Relaxed structures from a DFT study of a free-standing 0.62 nm thick (110) film of CoSi (P213); 12 atomic layers, both faces Si-terminated and cut 0.58 Å above the next Co/Si layer, with 3.7 O atoms/nm² adsorbed in an ordered layer on the top face

They can include metastable forms, forms that only their symmetry keeps from distorting, and reference structures, such as a clean host or a free molecule. Many lattices were held, and may come from another functional.

A film (8 Co, 1 O and 8 Si atoms), relaxed in PBEsol:
17
Lattice="4.3833 0 0 0 6.1989 0 0 0 20.8" pbc="T T F"
Si 1.552 4.505 7.55
Si 0.624 2.087 8.086
Co 3.763 3.98 8.145
Co 2.777 1.642 8.76
Co 0.659 6.168 8.923
Si 2.887 5.672 9.457
Co 1.554 3.782 9.714
Si 3.696 3.125 10.225
Si 1.505 1.517 10.582
Co 3.764 0.886 11.1
Si 0.596 5.188 11.2
Co 2.841 4.618 11.876
Co 0.58 3.01 12.094
Co 1.542 0.659 12.685
Si 2.85 2.481 12.731
O 1.18 4.848 12.869
Si 3.725 0.191 13.285

A film (8 Co, 1 O and 8 Si atoms), relaxed in PBEsol:
17
Lattice="4.3833 0 0 0 6.1989 0 0 0 20.8" pbc="T T F"
Si 1.488 4.582 7.569
Si 0.556 2.144 8.11
Co 3.701 4.048 8.141
Co 2.71 1.692 8.771
Co 0.583 0.031 8.978
Si 2.83 5.73 9.503
Co 1.488 3.826 9.71
Si 3.649 3.185 10.218
Si 1.441 1.583 10.617
Co 3.664 0.982 11.173
Si 0.632 5.287 11.257
Co 2.775 4.735 11.767
Co 0.579 3.143 12.115
Co 1.528 0.64 12.731
Si 2.845 2.693 12.707
Si 3.708 6.145 13.225
O 1.548 2.365 13.708

A film (8 Co, 1 O and 8 Si atoms), relaxed in PBEsol:
17
Lattice="4.3833 0 0 0 6.1989 0 0 0 20.8" pbc="T T F"
Si 1.521 4.469 7.563
Si 0.586 2.04 8.068
Co 3.733 3.935 8.147
Co 2.736 1.596 8.712
Co 0.612 6.124 8.916
Si 2.847 5.631 9.445
Co 1.529 3.745 9.739
Si 3.641 3.064 10.211
Si 1.459 1.461 10.528
Co 3.712 0.821 11.082
Si 0.578 5.121 11.266
Co 2.738 4.665 11.907
Co 0.509 2.932 12.04
Co 1.591 0.552 12.617
Si 2.71 2.556 12.69
Si 3.922 0.573 13.331
O 2.763 5.594 13.646

A film (8 Co, 1 O and 8 Si atoms), relaxed in PBEsol:
17
Lattice="4.3833 0 0 0 6.1989 0 0 0 20.8" pbc="T T F"
Si 1.48 4.526 7.584
Si 0.561 2.084 8.13
Co 3.695 3.981 8.174
Co 2.714 1.625 8.804
Co 0.573 6.164 8.99
Si 2.822 5.659 9.528
Co 1.502 3.773 9.722
Si 3.632 3.117 10.257
Si 1.42 1.51 10.623
Co 3.666 0.856 11.196
Si 0.633 5.201 11.308
Co 2.761 4.659 11.861
Co 0.55 3.035 12.067
Si 2.787 2.577 12.733
Co 1.537 0.712 12.756
Si 3.517 6.18 13.323
O 0.415 0.252 14.249

A film (8 Co, 1 O and 8 Si atoms), relaxed in r2SCAN:
17
Lattice="4.3833 0 0 0 6.1989 0 0 0 20.8" pbc="T T F"
Si 1.481 4.527 7.577
Si 0.561 2.089 8.135
Co 3.697 3.984 8.173
Co 2.715 1.628 8.807
Co 0.568 6.162 8.985
Si 2.818 5.66 9.531
Co 1.504 3.773 9.712
Si 3.634 3.118 10.259
Si 1.427 1.51 10.624
Co 3.673 0.856 11.199
Si 0.631 5.2 11.306
Co 2.756 4.663 11.867
Co 0.548 3.033 12.065
Si 2.783 2.577 12.729
Co 1.549 0.709 12.754
Si 3.518 6.18 13.333
O 0.403 0.244 14.251

A film (8 Co, 1 O and 8 Si atoms, net moment 4 μB), relaxed in r2SCAN:
17
Lattice="4.3833 0 0 0 6.1989 0 0 0 20.8" pbc="T T F"
Si 1.468 4.511 7.581
Si 0.565 2.09 8.133
Co 3.68 3.949 8.182
Co 2.733 1.612 8.777
Co 0.585 6.178 8.985
Si 2.819 5.635 9.522
Co 1.491 3.756 9.748
Si 3.628 3.117 10.275
Si 1.419 1.525 10.611
Co 3.669 0.88 11.165
Si 0.637 5.226 11.306
Co 2.779 4.654 11.861
Co 0.562 3.062 12.104
Si 2.778 2.585 12.737
Co 1.537 0.736 12.751
Si 3.517 6.183 13.319
O 0.4 0.213 14.25
